isolated neutral Ni–Mo diatomic system, different orbitals for different spins, lowest state found | scalar-relativistic MP2 (remark: unlike r2SCAN's) | net number of unpaired electrons at 2.2 Å: 6
wurtzite GaN with Mg on 8.33% of the cation sites and Si on 8.33% of the cation sites, stress-free, one quasi-random Ga40Mg4Si4N48 cell | DFT-HSE06 (remark: this method missed its lab check) | calculated band gap (counting any defect levels): 3.12 eV
CH2CCHCC on the Al/Rh-terminated (110) surface of RhAl | optB88-vdW//rev-vdW-DF2 (remark: the same calculation in rev-vdW-DF2 missed its lab check) | E_f (vs. CH4(g), H2(g)): 7.05 eV
a-SiO2 slab with 4.1 surface OH per nm², MoO2Cl2 adsorbed on a full inhibitor layer of pyridine (bound by pyridine → pyridine*; 2.1 per nm²), less one molecule per cell,, 1.45 nm² supercell | r2SCAN+rVV10 (remark: one patch of a glass that a learned potential made; the slab has a lower form) | closest approach of the molecule's O to any surface H atom: 1.76 angstrom | nearest-neighbor distance from the molecule's Mo to inhibitor N: 2.27 angstrom | Δz of the precursor's Mo from the undisturbed layer's top heavy atom, positive above it: -1.1 angstrom | Bader charge of the adsorbate: -0.16 e
OH/H-terminated Ge(100)-(2×1), one of each per dimer, with all OH groups on the same side of the dimer row, reaction O-H* + Hf(NEtMe)4 → O-Hf(NEtMe)3* + HNEtMe (first ligand exchange), 1.28 nm² surface cell | rev-vdW-DF2//r2SCAN+rVV10 (remark: not checked against measurements) | ΔE_rxn from the separated reactants to the separated products: -1.54 eV | reaction energy ΔE, separated reactants → separated products, at the most favorable site found: -1.54 eV | reaction energy ΔE, separated reactants → adsorbed products (before desorption): -2.01 eV | desorption energy of the volatile product: 0.48 eV
Ni/TiN(111) (Ti-terminated, clean), single adatom | r2SCAN+rVV10 (remark: this method missed its lab check on metal adatoms; the program warned about an electronic state; the slab's magnetism may be an artefact) | adsorption energy relative to the free atom (negative = bound): -4.500 eV
4H-silicon carbide, boron in an interstitial position (B_i), 4H polytype, charge +1, C3v symmetry, atom: the defect's B, with 3 C and 6 Si as neighbours | DFT-r2SCAN | on-site force constant along the stiffest axis (all other atoms fixed): 12.4 eV/Å² | on-site IFC (intermediate axis, other atoms fixed): 12.4 eV/Å² | self-force constant along the softest principal axis with the rest of the lattice frozen: 11.2 eV/Å²
gaseous HfCl3(NHMe), name: trichloro(methylamido)hafnium | ωB97X-D3(BJ) | zero-point energy: 1.563 eV
amorphous In-Ga-Zn oxide (In:Ga:Zn = 2:1:1), Zn atom (neighbours O at 1.94, 2.00 and 2.09 Å; H at 1.54 Å; nearest metal Ga at 3.03 Å; 1.54 Å from the defect) at interstitial H (charge -1; as H on metal; nearest metals Zn at 1.5 Å, Ga at 2.1 Å, In at 2.6 Å, In at 3.2 Å and Ga at 3.5 Å) | HSE06 on r2SCAN geometries (remark: such values missed their lab check; a learned potential made the glass; usually not the lowest form at this charge) | electric quadrupole interaction constant C_Q(⁶⁷Zn): 31.9 MHz | EFG asymmetry parameter η: 0.82
SiMe3(NMe2) adsorbed on Ir(111), with a quarter layer of O in fcc hollows (2×2), coverage 0.98 per nm², intact | r2SCAN+rVV10 (remark: at best metastable, as a reacted form is lower in r2SCAN+rVV10) | surface distortion energy: 0.03 eV | distortion energy of the adsorbate, E_dist,ads: 0.43 eV | interaction energy between the distorted adsorbate and distorted surface: -1.82 eV | adsorption energy contribution from nonlocal vdW correlation: -0.64 eV
Mo(CO)5(N2)⁻(g, loosely bound complex) → Mo(CO)5⁻(g) + N2(g) | ωB97M-V//ωB97X-D3(BJ) (remark: not checked against measurements) | dissociation energy D_0: 0.04 eV
cristobalite-like germanium diselenide (I-42d, tetragonal), bromine-for-selenium substitution (Br_Se) | G0W0@r2SCAN + r2SCAN+rVV10 relaxation energies (remark: not converged with the cell's size; not checked against measurements) | charge-state transition level (1+/1-) referenced to the VBM: 1.56 eV
the gas-phase dissociative ionization e⁻ + Zr(SiH3)4 → Zr(SiH3)3 + SiH3⁺ + 2 e⁻ | PBE0-D3(BJ)//ωB97X-D3(BJ) (remark: not checked against measurements) | thermodynamic energy threshold E_thr at 0 K: 10.50 eV
CH3CH adsorbed on W(110) | rev-vdW-DF2 | q_ads (Bader): -0.80 e | adsorption-induced work function change at a coverage of one adsorbate per 1.14 nm²: -0.44 eV | wavenumber of the stiffest harmonic adsorbate mode: 3009 1/cm
diamond cubic silicon (Fd-3m, cubic), substitutional bromine (Br_Si), defects of charge +1, ignoring scattering from mobile carriers | PBEsol (partly with r2SCAN force constants) + T-matrix and Boltzmann transport (remark: the same calculation in r2SCAN missed its lab check on dopants that give free carriers; rough, as it's largely extrapolated to long waves; rough, as its electronic state depends on the k-points) | lattice thermal conductivity (LTC) with 1 × 10^21 defects/cm^3 at room temperature: 18.3 W/(m·K)
LuAlSi (Cmcm, orthorhombic), relaxed using the r2SCAN functional, a the shortest axis and b the longest | DFT-HSE06 | ballistic conductance per unit area across the (001) plane: 0.363 ×10¹⁵ S/m² | ballistic conductance per unit area across the (100) plane: 0.527 ×10¹⁵ S/m² | ballistic conductance per unit area across the (010) plane: 0.289 ×10¹⁵ S/m² | ballistic conductance per unit area across the (110) plane: 0.501 ×10¹⁵ S/m² | ballistic conductance per unit area across the (101) plane: 0.471 ×10¹⁵ S/m² | ballistic conductance per unit area across the (011) plane: 0.358 ×10¹⁵ S/m²